{"formula": "CdBe3S2Te2", "sg": "Cmm2", "xc": "SevenNet-0 (machine-learned potential)", "bulk elastic modulus [GPa]": 56}
{"formula": "MoTiNa2O6", "sg": "R3", "case": "+3% biaxial strain parallel to (0001), zero out-of-plane strain", "xc": "DFT (PBEsol)", "E(ε) − E(0) [meV atom⁻¹]": 15.48, "average in-plane normal stress (+ tensile, − compressive) [GPa]": 7.043}
{"formula": "CsGeBrI2", "sg": "Pmm2", "xc": "optB88-vdW", "volume [Å3/atom]": 39}
{"formula": "CdAgN", "sg": "P6_3/mmc", "xc": "DFT (PBEsol)", "remark": "doubtful", "average DOS within approximately ±0.2 eV of the Fermi level [states/eV per atom]": 0.160}
{"formula": "MoSbF", "sg": "P-6m2", "case": "at the lattice parameters of MoAsF", "xc": "MS2", "computed bandgap energy [eV]": 0.0}
{"formula": "CuMgO3", "sg": "R-3", "xc": "SevenNet-0 (machine-learned potential)", "single-crystal elastic constant C44 [GPa]": 48.37, "isotropic Poisson ratio (VRH)": 0.343, "polycrystalline longitudinal sound velocity [km s⁻¹]": 6.657, "polycrystalline shear wave velocity [km s⁻¹]": 3.255, "θD^el [K]": 505.3}
{"formula": "CdCl2", "sg": "Pnnm", "experimental value": "CdCl2 (phase not stated): band gap = 6.7 eV (35 K, approximate, onset of interband transition above exciton peak, reflectance)", "xc": "HSE06@PBE", "computed bandgap energy [eV]": 4.0}
{"formula": "NbTaO5", "sg": "P2/m", "case": "(010) plane strained biaxially by -1.5%", "xc": "DFT (PBEsol)", "directionally averaged hole effective mass (harmonic mean) [m0]": 1.731, "E(ε) − E(0) [meV atom⁻¹]": 9.418, "average in-plane normal stress (+ tensile, − compressive) [GPa]": -8.235}
{"formula": "NbHf3O8", "sg": "Pmm2", "case": "-0.75% [001] uniaxial strain", "xc": "DFT (PBE)", "remark": "doubtful", "average DOS within approximately ±0.4 eV of the Fermi level [states/eV per atom]": 0.305}
{"formula": "Na6AsPS4Se4", "sg": "P1", "case": "+1% biaxial strain in the (001) plane", "xc": "PBEsol+D3(BJ)", "directionally averaged hole effective mass (harmonic mean) [m0]": 0.880}
{"formula": "ZnMg5O6", "sg": "C2/m", "case": "(001) plane strained biaxially by +1.2%", "xc": "PET-OMAD-S (machine-learned potential)", "volume [Å3/atom]": 10}
{"formula": "ordered W0.375Mo0.625", "sg": "Cmm2", "xc": "r2SCAN meta-GGA", "average DOS within approximately ±0.2 eV of the Fermi level [states/eV per atom]": 0.534}
{"formula": "Ba3In2O5F2", "sg": "I4/mmm", "xc": "PBE0", "computed bandgap energy [eV]": 4.1}
{"formula": "CsPt2S3", "sg": "R-3m", "xc": "LAK", "directionally averaged hole effective mass (harmonic mean) [m0]": 1.392}
{"formula": "V4Co3MgO12", "sg": "C2/m", "xc": "PBE+U", "a-axis lattice constant [Å]": 10.40, "cell parameter along the b axis [Å]": 7.428, "lattice constant c [Å]": 7.385, "conventional-cell β [degrees]": 134.4}
{"formula": "BiRuCe2O6", "sg": "P4/mmm", "xc": "SevenNet-0 (machine-learned potential)", "volume [Å3/atom]": 15}